Computed values

At the r²SCAN level, CaBiO3 (space group R3) shows an electron density-of-states effective mass of 6.8 m₀, an effective density of states at the conduction band edge at 300 K of 4.4e+20 cm^-3, an energy offset of the second conduction band from the first of 1.79 eV, a valence-band hole effective mass of 6.6 m₀, a m*_DOS,h of 8.5 m₀ and a NV (300 K) of 6.2e+20 cm^-3.
At the r²SCAN level, orthorhombic Ce3B2N4 (space group Immm, no. 71) shows an average Bader charge of Ce of 1.81 e, an average Bader charge of B of 1.20 e and an average Bader charge of N of -1.95 e.